First-principles data

When Ti at an interstitial site (Ti_i) in 4H-SiC (4H polytype, charge +1, spin 3/2, about C3v symmetry, nucleus: Si with 4 C at 1.86 to 1.97 Å and 1 Ti at 2.47 Å, 2.47 Å from the atom with the most spin, mean of 3 alike) is calculated with PBEsol on HSE06 geometries (remark: the isotropic part lacks core polarization), the ²⁹Si a_iso is 3.05 MHz and the axial component b of the ²⁹Si hyperfine tensor (A∥ = a + 2b) is 0.33 MHz.
When interstitial C next to interstitial H in diamond cubic Si (Fd-3m) (charge 0, spin 1/2, about C1 symmetry, nucleus: Si with 4 Si at 2.37 to 2.44 Å, 3.34 Å from the atom with the most spin) is calculated with HSE06 (remark: the isotropic part lacks core polarization), the ²⁹Si a_iso is -61.6 MHz and the axial component b of the ²⁹Si hyperfine tensor (A∥ = a + 2b) is 2.63 MHz.
When N on Si's site in β-Si3N4 (P63/m) (charge 0, spin 1/2, about C1 symmetry, nucleus: Si with 4 N at 1.71 to 1.83 Å, 3.0 Å from the atom with the most spin) is calculated with HSE06 (remark: the isotropic part lacks core polarization), the ²⁹Si a_iso is -12.1 MHz and the axial component b of the ²⁹Si hyperfine tensor (A∥ = a + 2b) is -1.55 MHz.
We ran HSE06 on the C-C pair (CO–CO) in alpha-quartz SiO2 (charge +1, spin 1/2, about C1 symmetry, nucleus: Si with 2 O at 1.57 Å and 2 C at 1.82 to 1.87 Å, 1.87 Å from the atom with the most spin) (remark: this charge is never the stable one; the isotropic part lacks core polarization) and found that its ²⁹Si a_iso is 14.2 MHz and its axial component b of the ²⁹Si hyperfine tensor (A∥ = a + 2b) is -36.0 MHz.